Computed values

r2SCAN+D3(BJ)-ATM run on Rh4Pt5 (I4/mmm), (110) surface, 11.6 Å film finished: surface energy = 2.46 J/m2
PBEsol run on rhodium(III) oxide(II), (100) surface plane, 10.8 Å film finished: surface energy = 1.53 J/m2